Calculations on ordered Zn0.5Cd0.5CO3 in R-3, no. 148 with MACE-MPA-0 (machine-learned potential) yield a mixing enthalpy with respect to R-3c CdCO3 and R-3c ZnCO3 of 0.040 meV atom⁻¹.